PBE predicts that triclinic VNbLi8K2O10 [No. 1] (remark: doubtful) has an average electron effective mass of 9.23 m_e.
mBJ predicts that trigonal ordered Ga0.25Al0.75N [No. 156] has an average electron effective mass of 0.32 m_e.
PBEsol predicts that a 2D slab of ReVS4 (biaxial strain ε_∥ = +1%) has an average electron effective mass of 0.51 m_e.
PBEsol predicts that trigonal CrCoNa2O4 [No. 164] has an average electron effective mass of 1.65 m_e.